r2SCAN+rVV10 predicts that the reaction Si2Cl6 → SiCl3* + SiCl3* (dissociative adsorption; SiCl3 = trichlorosilyl) on AlN(10-10) clean surface (surface cell area 0.93 nm²) has a r(Si-N), bond formed, in the product geometry of 1.69 angstrom and a r(Si-Al), bond formed, in the product geometry of 2.69 angstrom.

r2SCAN+rVV10 predicts that the reaction N-SiH2Me* + NH3 → N-SiHMe(NH2)* + H2 (co-reactant's ligand exchange; following N-H* + SiH3Me → N-SiH2Me* + H2; the grafted Si is bonded to one NH of the surface) on (0001) surface of β-Si3N4 covered with NH2 (6.0 nm⁻²) and NH (6.0 nm⁻²) (1.50 nm² surface cell) has a length of the new silicon–nitrogen bond in the reaction product of 1.72 angstrom and a length of the new hydrogen–nitrogen bond in the reaction product of 1.01 angstrom.